{"formula": "Co7Cu", "sg": "Imm2", "xc": "MACE-MPA-0 (machine-learned potential)", "softest optical mode frequency at q = 0 (negative if unstable) [cm-1]": 99.81}
{"formula": "gamma titanium aluminide", "case": "+2.25% uniaxial strain along [110]", "xc": "PBEsol", "softest optical mode frequency at q = 0 (negative if unstable) [cm-1]": 261.4}
{"formula": "Ta2MoAs6", "sg": "C222", "xc": "PET-OMAD-S (machine-learned potential)", "remark": "doubtful: it relaxed to a cell whose proportions differ from the given one's by over 8%", "softest optical mode frequency at q = 0 (negative if unstable) [cm-1]": 43.84}
{"formula": "Hg2PoTe", "sg": "P4/mmm", "case": "+2% uniaxial strain along [110]", "xc": "LDA", "softest optical mode frequency at q = 0 (negative if unstable) [cm-1]": 12.27}
{"formula": "Zr3C2", "sg": "P4/mbm", "xc": "MACE-MPA-0 (machine-learned potential)", "softest optical mode frequency at q = 0 (negative if unstable) [cm-1]": 106.3}
{"formula": "Zr2Ir2GaAl", "sg": "P-6m2", "xc": "PET-OMAD-S (machine-learned potential)", "softest optical mode frequency at q = 0 (negative if unstable) [cm-1]": -71.52}
{"formula": "Au2AlFeO4", "sg": "R-3m", "xc": "PBEsol", "remark": "doubtful", "softest optical mode frequency at q = 0 (negative if unstable) [cm-1]": 59.87}
{"formula": "C14H16N2O6", "sg": "P-1", "case": "at 8 GPa", "xc": "rVV10", "remark": "doubtful: the cell isn't fully relaxed", "softest optical mode frequency at q = 0 (negative if unstable) [cm-1]": 107.5}
{"formula": "CoFePdNi", "sg": "P2/m", "xc": "PBEsol", "softest optical mode frequency at q = 0 (negative if unstable) [cm-1]": 93.48}
{"formula": "K2O (potassium oxide)", "sg": "R-3m", "xc": "PBEsol", "softest optical mode frequency at q = 0 (negative if unstable) [cm-1]": 59.05}
{"formula": "tetragonal calcium titanate", "case": "+0.75% uniaxial strain along [110]", "xc": "r2SCAN", "softest optical mode frequency at q = 0 (negative if unstable) [cm-1]": -112.0}
{"formula": "Ce4Pt3GeIn2", "sg": "Amm2", "xc": "PET-OMat-S (machine-learned potential)", "softest optical mode frequency at q = 0 (negative if unstable) [cm-1]": 53.92}
{"formula": "CoMn7B4", "sg": "Amm2", "xc": "PET-OMat-S (machine-learned potential)", "softest optical mode frequency at q = 0 (negative if unstable) [cm-1]": 170.9}
{"formula": "TiReAs2", "sg": "Pmc21", "xc": "PET-OMat-S (machine-learned potential)", "softest optical mode frequency at q = 0 (negative if unstable) [cm-1]": 109.7}
{"formula": "BaYFeNiO5", "sg": "P4mm", "xc": "PET-OMat-S (machine-learned potential)", "softest optical mode frequency at q = 0 (negative if unstable) [cm-1]": 94.57}
{"formula": "ordered In0.5Al0.5S", "sg": "I-42d", "xc": "PBEsol", "softest optical mode frequency at q = 0 (negative if unstable) [cm-1]": 29.13, "relative permittivity ε_r (electronic contribution, averaged over directions)": 8.200, "isotropically averaged refractive index n(λ → ∞)": 2.864}
{"formula": "CoPt3Ni4", "sg": "C2/m", "xc": "SevenNet-l3i5 (machine-learned potential)", "softest optical mode frequency at q = 0 (negative if unstable) [cm-1]": 64.85}
{"formula": "Ag3Rh3Cu6Al4", "sg": "Cm", "xc": "r2SCAN", "softest optical mode frequency at q = 0 (negative if unstable) [cm-1]": 50.33}
{"formula": "TaCoRu", "sg": "P63/mmc", "xc": "HISS", "softest optical mode frequency at q = 0 (negative if unstable) [cm-1]": 101.0}
{"formula": "Sc6Ga2N", "sg": "Fm-3m", "xc": "HSE06", "softest optical mode frequency at q = 0 (negative if unstable) [cm-1]": 84.61}
{"formula": "C2H2N2S", "sg": "Pnma", "xc": "r²SCAN+D3(BJ)", "softest optical mode frequency at q = 0 (negative if unstable) [cm-1]": 17.19}
{"formula": "CdZrF6 (cadmium hexafluorozirconate)", "sg": "Cmme", "xc": "SevenNet-0+D3(BJ) (machine-learned potential)", "softest optical mode frequency at q = 0 (negative if unstable) [cm-1]": -42.14}
{"formula": "Au2SO3", "sg": "P21/c", "xc": "SevenNet-0 (machine-learned potential)", "remark": "doubtful: it relaxed to a cell whose proportions differ from the given one's by over 8%", "softest optical mode frequency at q = 0 (negative if unstable) [cm-1]": 27.28}
{"formula": "Cu2HPSe4", "sg": "P1", "xc": "SevenNet-0 (machine-learned potential)", "softest optical mode frequency at q = 0 (negative if unstable) [cm-1]": 40.80}